Computed values

Q: What does r²SCAN with independent particles and HSE06's gap, at long wavelengths give for trigonal K3Nb3O6(BO3)2 (space group P31m, trigonal)?
A: The static birefringence Δn (IPA) is 0.004 and the independent-particle refractive index in the long-wavelength limit is 1.97.